Calculated properties

Cu3IrGa8 intermetallic (Pm-3m) by HSE06 -> B0 90 GPa
TiMo8 intermetallic (I4/mmm) by EAM (force field) -> B0 239 GPa
ScNi3Ga2 (P63/mmc) by PET-OMat-S (machine-learned potential) -> B0 133 GPa
Y3Rh2NiIn3 intermetallic (P-62m) by PET-OMat-S (machine-learned potential) -> B0 87 GPa
Ir5Cu intermetallic (P4/mmm) by r2SCAN -> B0 319 GPa
BBr3 (P6_3/m), at 8 GPa by PBEsol+D3 -> B0 50 GPa
Pt2Cu3 intermetallic (I4/mmm) by r2SCAN -> B0 202 GPa
AgCu5 (P-62m) by r2SCAN -> B0 145 GPa
Ni5AgSe (nickel silver selenide) (P4/mmm) by SevenNet-0 (machine-learned potential) -> B0 144 GPa
ordered TaSi0.5Ge1.5 (C2) by PET-OMAD-S (machine-learned potential) -> B0 165 GPa
MgHf2B6 (magnesium hafnium boride) (P6/mmm), on the lattice of MgTi2B6 by PET-OMat-S (machine-learned potential) -> B0 321 GPa
SrPdSe (I41md) by PET-OMat-S (machine-learned potential) -> B0 59 GPa
NiGe2 (nickel germanide) (Fm-3m) by LDA -> B0 134 GPa
Li2Ba7Sn2P12O40 (P-1) by PBEsol -> B0 30 GPa
WCoNi2Si5 (tungsten cobalt nickel silicide) (Imm2) by PET-OMat-S (machine-learned potential) -> B0 161 GPa
VRuNiSi3 (R3m) by PET-OMat-S (machine-learned potential) -> B0 171 GPa
LiSbSe2 (R-3m) by LDA -> B0 49 GPa
Ir2Ni4Al2C (iridium nickel aluminum carbide) (P4/mmm) by MACE-MPA-0 (machine-learned potential) -> B0 215 GPa
Al7P2BiSb4 (R3m) by PET-OMat-S (machine-learned potential) -> B0 52 GPa
ZnGeO3 (Amm2) by PBEsol -> B0 99 GPa
MgV4Co5 intermetallic (P4/mmm) by SevenNet-0 (machine-learned potential) -> B0 168 GPa
LaIr2AsSi (I4mm) by PBEsol -> B0 160 GPa
RhPt5 intermetallic (Cmmm) by PET-OMat-S (machine-learned potential) -> B0 234 GPa
Cs2TiClBr5 (I4mm), on the lattice of Cs2HfClBr5 by r2SCAN -> B0 9 GPa